First-principles data

r²SCAN predicts that a H–Cl defect pair (Hᵢ–Cl_S) in sphalerite (zinc(II) sulfide) (charge 0, C2v symmetry, local vibrational mode: the 3rd highest of 4, a bend or wag of H across its bonds to Zn and Zn) has a harmonic wavenumber ν̃ of 704 cm⁻¹, a harmonic frequency calculated in the 64-atom host supercell with one k-point of 696 cm⁻¹ and a harmonic LVM frequency ω after D-for-H substitution at the defect of 511 cm⁻¹.